crystal; symmetry; system; method; calculated electronic band gap [eV]
BiNbLi2O6; R3; -; HSE06; 2.86
Ru2LaLiO6; P4/mmm; -; HSE06; 0.00
calcite-type aluminium orthoborate; -; -; HSEsol; 7.78
MoNbS4; -; sheet; PW91; 0.00
ScTaO4 (scandium orthotantalate); P-4m2; on the lattice of YTaO4; HSEsol; 4.01
Sn2SbTaO6; I4/m; -; r2SCAN; 0.82
α-anhydrous magnesium sulfate; -; -; PBE; 5.51
ReTa2NbSe8; P3m1; -; optB88-vdW; 0.00
NiPtCoFe; Pmmm; +0.75% biaxial strain in the (001) plane; rVV10; 0.00
SnPbAu4P4; Amm2; -0.75% biaxial strain in the (001) plane; r2SCAN; 0.00
RuCo2IrSi8; Pmmm; -; PBEsol; 0.00
ZrHf3S8; C2/m; -; PBE; 0.45